hexagonal Sc₃SnN₂ (P6₃/mmc) | r2SCAN | modulus of rigidity 99 GPa | E-modulus 240 GPa
tetragonal Cu₂MgGeTe₄ (I4̄2m) | HSE06 | calculated min. direct gap 0.91 eV
cubic HfNb₃C₄ (Pm3̄m) | the bands' velocities (r2SCAN, with PBEsol's spin-orbit correction) | ωp (r2SCAN + SOC correction, if any) 6.73 eV
ZrTi2N (P63/mmc), (10-12) surface | r2SCAN | electron work function 3.71 eV
Zn3MnSe4 (P-43m) | r2SCAN+rVV10 | ρ 5.10 g cm⁻³ | energy relative to competing phases 20 meV atom⁻¹ | atomisation energy per atom 3.25 eV/atom
triclinic Hf₃SnO₈ (P1), temperature: 300 | r2SCAN | r2SCAN phonon thermal conductivity κph in the direction of best heat conduction at 300 K 7.66 W m⁻¹ K⁻¹ | isotropic average of the lattice thermal conductivity tensor at 300 K without isotopic disorder (phonon Boltzmann equation, r2SCAN meta-GGA) 6.91 W m⁻¹ K⁻¹ | τ_4ph⁻¹/τ_tot⁻¹ for heat-carrying modes (r2SCAN-BTE, T = 300 K) 4.5 % | κ-weighted median phonon MFP (r2SCAN, BTE, 300 K) 44.9 nm | lattice thermal conductivity along the a axis at 300 K from the Boltzmann transport equation with r2SCAN 7.43 W m⁻¹ K⁻¹ | r2SCAN lattice thermal conductivity κL in the b direction at 300 K from the phonon Boltzmann equation 7.36 W m⁻¹ K⁻¹
NdAg2Si2 (I4/mmm) | r2SCAN with the coupling to phonons | Sommerfeld constant from r2SCAN with any spin-orbit coupling correction included 3.04 mJ/(mol K²)
monoclinic MgSeO₄ (P2/c), non-spin-polarized | r2SCAN+rVV10 | mean atomic volume 9.8 A^3/atom
Y4S5 (I4/m) | r2SCAN+rVV10, for the best-conducting or the mean polarisation | energy of the lowest-lying plasmon mode for the most conducting or the mean polarization 2.02 eV
monoclinic ordered Mg₀.₂₅Zn₀.₇₅O (Cm) | Meep, on r2SCAN with the gap of HSE06 | efficiency η of a metalens zone (λ = 633 nm) 20.1 %
monoclinic Pb₂P₂Se₆ (P2₁/c) | perturbation theory (r2SCAN) | ε_inf specified in the AMSET settings 9.3
orthorhombic CaAu₂Al (Pnma) | r2SCAN | total magnetic moment per atom 0.00 Bohr magnetons per atom